formula	space group	system	method	remark	result
tetragonal SrTiO3	I4/mcm	Au on Ti's site, net spin 0 μB at charge -1 and 1 μB at charge -2	DD-r²SCAN + one-dimensional multiphonon theory with HSE06 coupling	one charge is never the lowest (negative U); depends on the cell's size; may include a distortion of the host itself; depends on where the coupling is taken; such values missed their lab check badly, and real capture can be far faster	direct multiphonon capture cross-section at 300 K (electron capture at charge -1) 7.2e-16 cm²
monoclinic hafnium(IV) oxide	-	hydrogen in an interstitial position neighboring niobium substituting for hafnium, total magnetic moment 0 μB for q = +2 and 1 μB for q = +1, metastable configuration at q = +1	DD-r²SCAN + one-dimensional multiphonon theory with HSE06 coupling	the pair isn't bound at some charges; from an extrapolated curve; other routes probably dominate; such values missed their lab check badly, and real capture can be far faster	direct multiphonon capture cross-section at 300 K (electron capture at charge +2) 6.7e-20 cm²
diamond (carbon)	-	nitrogen at a substitutional site, spin-polarized, total moment 1 μB at charge state 0 and 0 μB at charge state -1	r²SCAN + one-dimensional multiphonon theory with HSE06 coupling	such values missed their lab check badly, and real capture can be far faster	direct multiphonon capture cross-section at 300 K (electron capture at charge 0) 1.3e-15 cm²
β-Si3N4	P63/m	Hf on Si's site next to interstitial O, net spin 1 μB at charge -1 and 0 μB at charge -2, in a metastable form at charge -2	HSE06 + one-dimensional multiphonon theory	one charge is never the lowest (negative U); such values missed their lab check badly, and real capture can be far faster	direct multiphonon capture cross-section at 300 K (electron capture at charge -1) 1.9e-23 cm²; direct multiphonon capture cross-section at 450 K (electron capture at charge -1) 3.6e-22 cm²; direct multiphonon capture coefficient at 300 K (electron capture at charge -1) 2.6e-16 cm³/s; activation energy of the capture cross-section near 300 K (electron capture at charge -1) 0.18 eV